a-InGaZnO (In:Ga:Zn = 5:1:3), O atom (bonded to 3 In; 3.18 Å from the defect) at an O vacancy holding two H (charge +2; as one H on metal and a hydroxyl; the missing O was bonded to 3 In and 1 Zn; nearest metals In at 2.0 Å, In at 2.5 Å, In at 2.6 Å, Zn at 2.6 Å and In at 3.6 Å); HSE06 on r2SCAN geometries (remark: such values missed their lab check; a learned potential made the glass); quadrupole coupling C_Q of ¹⁷O 6.50 MHz